First-principles data

crystal, space group, case, method, remark, magnetization M [μB per atom], observed
CdNiSe₄Sn, "I4̄, no. 82", -, WC, not the ground state, 0.3, -
Cu2SiO4, I-42d, -, optB88-vdW+U, -, 0.3, -
CoPt₂Sc₃, "P4/mmm, no. 123", -, BLYP, -, 0.1, -
IrMnNiPt, "Pmmm, no. 47", -, r²SCAN+rVV10, -, 1.1, -
Co₂MnNi₂, "C2/m, no. 12", -, DFT (PBEsol), -, 1.2, -
Ba₃Bi₂FeO₉, "P3̄m1, no. 164", -, AM05+U, -, 0.3, -
Fe₂O₄Pb, "Fd3̄m, no. 227", -, DFT-LDA, not the ground state, 1.3, -
AsErOZn, "R3̄m, no. 166", -, PBEsol+SOC, -, 0.7, -
CrNZr₂, "R3̄m, no. 166", -, DFT (PBEsol), -, 0.4, -
CoCrF₆, "R3̄, no. 148", -, DFT (r2SCAN), not the ground state, 0.8, -
NiZrO3, R-3, +1% biaxial strain in the (10-10) plane, DFT (PBEsol), -, 0.4, -
gamma′-AlNi₃, -, +2.4% isotropic strain within the (110) plane, hybrid DFT (HSE06), -, 0.3, "unstrained AlNi3 (L12, Pm-3m): saturation moment per atom = 0.0575 μB"
CoP₂RhY, "I4̄m2, no. 119", lattice parameters set to CaRhCoP₂ values, DFT-LDA, -, 0.0, -
CoMn₂Ni, "I4̄m2, no. 119", -, hybrid DFT (HSE06), -, 2.7, -
Mg3VO4, Cmmm, -, HISS, not the ground state, 0.4, -
Heusler AlNi₂Ta, -, lattice parameters set to TaNi₂Ga values, DFT-LDA, -, 0.0, -